Calculations on ordered Sn0.2Ge0.8 (I41/a) with HISS yield an average DOS within approximately ±0.4 eV of the Fermi level of 0.003 states/eV per atom. With r²SCAN, we obtain for the (10-10) facet of CoRh (P-3m1) (d_slab = 4.5 Å) (remark: doubtful: this method may have relaxed the cell to another structure than the given one) a vacuum work function of 4.79 eV. Calculations on a neutral platinum vacancy (site 1 of 2) in Pt4TiS10 (P-3m1) (supercell size: 45 atoms, reference: pure elements) with r²SCAN+D3(BJ) yield an E_form of 5.25 eV. With PET-OMat-S (machine-learned potential), we obtain for the (010) facet of Ga3In2P4As (Cm) (d_slab = 6.0 Å) a surface energy of 0.63 J/m2. With HSE, we obtain for Sr substituting for Na in NaBaAgSnSe4 (I-4) (1 in 4) (remark: doubtful: a missing or small moment may come from starting with too little spin, or none) a computed max. energy gap near EF of 1.486 eV and a computed gap between the highest occupied and lowest unoccupied levels of 0.000 eV. With r²SCAN+SOC, we obtain for platinum at the gold position in AuRhNb6 (Pm-3) (on 1 of 4 sublattice sites) an average DOS within approximately ±0.4 eV of the Fermi level of 0.971 states/eV per atom. Calculations on the neutral mercury self-interstitial in Zn2Hg3CdTe6 (Pm) (supercell size: 24 atoms, reference: pure elements) with HSE (remark: doubtful: it includes the strain energy of another functional's geometry) yield an E_form of 2.15 eV. With r²SCAN, we obtain for Al3Cu2Co (P3m1) a formation energy of -0.10 eV/atom.